Calculated properties

formula	space group	system	theory	mean atomic volume [A^3/atom]
ZnLa4HgSe8	I-4	+1% biaxial strain in the (001) plane	PBE	33